Simulation summary

| Crystal | Symmetry | Method | Result |
|---|---|---|---|
| SrLaNpO6 | P-31c | DFT-r2SCAN | calculated minimum direct band gap 1.34 eV; calculated SOC-corrected band gap 1.09 eV |
| Rb3Mn2Cl2F5 | I4/mmm, tetragonal | DFT-HSE06 | calculated minimum direct band gap 5.72 eV |
| Na2PdNpO6 | R-3 | DFT-HSE06 | calculated minimum direct band gap 2.63 eV |
| KGaSi | P-6m2, hexagonal | DFT-HSE06 | calculated minimum direct band gap 0.96 eV; calculated SOC-corrected band gap 0.48 eV |
| CsAcGeS4 | P2_1/m, monoclinic | DFT-HSE06 | calculated minimum direct band gap 3.65 eV; calculated SOC-corrected band gap 3.50 eV; calculated direct gap Eg,dir with spin-orbit coupling included 3.64 eV |
| Ba2LaTaO6 | R-3, rhombohedral | GW (G0W0 from r2SCAN) | calculated minimum direct band gap 5.71 eV; quasiparticle weight at the valence band maximum 0.76; CBM quasiparticle weight Z 0.82; calculated SOC-corrected band gap 5.57 eV; calculated direct gap Eg,dir with spin-orbit coupling included 5.71 eV |
| Cs2YF5 | P4/mmm | DFT-r2SCAN | calculated minimum direct band gap 7.12 eV |
| Rb3Bi2USe6 | C2/m | DFT-HSE06 | calculated minimum direct band gap 1.17 eV |
| C18H14Cl4CuN4O10 | P-1, triclinic | DFT-HSE06 | calculated minimum direct band gap 2.10 eV |
| Ta2Ir2SnGe | Pm, monoclinic | DFT-r2SCAN | calculated minimum direct band gap 1.33 eV; calculated SOC-corrected band gap 1.08 eV |
| Cs4B2S5 | Cm, monoclinic | DFT-HSE06 | calculated minimum direct band gap 2.96 eV; calculated SOC-corrected band gap 2.74 eV |
| Cs3NbOS3 | R3m, rhombohedral | DFT-HSE06 | calculated minimum direct band gap 3.74 eV; calculated SOC-corrected band gap 3.73 eV |
| C6H8O4Zn | P2/c, monoclinic | DFT-HSE06 | calculated minimum direct band gap 6.96 eV; calculated SOC-corrected band gap 6.87 eV |
| Zr2CoIrBi2 | Pm | DFT-HSE06 | calculated minimum direct band gap 1.35 eV; calculated SOC-corrected band gap 1.04 eV; calculated direct gap Eg,dir with spin-orbit coupling included 1.20 eV |
| C12H13N3 | P-1, triclinic | DFT-HSE06 | calculated minimum direct band gap 3.19 eV; calculated SOC-corrected band gap 3.19 eV |
| LiTaF6 | Fm-3m | DFT-HSE06 | calculated minimum direct band gap 8.48 eV; calculated SOC-corrected band gap 8.33 eV; calculated direct gap Eg,dir with spin-orbit coupling included 8.33 eV |
| Sr2CuTaO6 | C2/m | DFT-HSE06 | calculated minimum direct band gap 1.63 eV; calculated SOC-corrected band gap 1.64 eV; calculated direct gap Eg,dir with spin-orbit coupling included 1.64 eV |
| Sb2TeI | R-3m, rhombohedral | r2SCAN+rVV10 | calculated minimum direct band gap 0.36 eV; calculated SOC-corrected band gap 0.10 eV |
| K2PI5 | I4mm, tetragonal | r2SCAN+rVV10 | calculated minimum direct band gap 2.08 eV; calculated SOC-corrected band gap 1.73 eV |
| Li2CaHfSe4 | P2/m, monoclinic | DFT-HSE06 | calculated minimum direct band gap 1.56 eV; calculated SOC-corrected band gap 1.43 eV; calculated direct gap Eg,dir with spin-orbit coupling included 1.43 eV |
| BaPbSn2Te4 | P2/m, monoclinic | r2SCAN+rVV10 | calculated minimum direct band gap 0.90 eV; calculated SOC-corrected band gap 0.21 eV |
| MnF4 | C2/c, monoclinic | DFT-HSE06 | calculated minimum direct band gap 3.56 eV |
| KBa2UO5 | Immm | DFT-HSE06 | calculated minimum direct band gap 3.41 eV |
| AuScGeS3 | Cmcm, orthorhombic | DFT-HSE06 | calculated minimum direct band gap 1.35 eV; calculated SOC-corrected band gap 1.11 eV; calculated direct gap Eg,dir with spin-orbit coupling included 1.31 eV |